First-principles data

* francium tin iodide (Fr2SnI4) (I4/mmm, #139), (100) surface plane, 9.2 Å slab: HSE06 electron affinity 3.22 eV
* barium lanthanum tantalum oxide (Ba2LaTaO6) (C2/m, #12), Rb atom occupying a Ba lattice site, 25% Rb doping: r²SCAN total spin magnetic moment of the cell 1 μB, max. atomic spin moment ms 0.554 μB